[r²SCAN] tetragonal Ga2CuRh4Co (P4/mmm, tetragonal): avg. Bader charge (Co) = 0.52 e, avg. Bader charge (Rh) = -0.50 e, avg. Bader charge (Cu) = 0.22 e, avg. Bader charge (Ga) = 0.62 e